{"formula": "MgInBr3", "sg": "Pnma", "xc": "DFT-r2SCAN", "formation energy [eV per atom]": -1.33}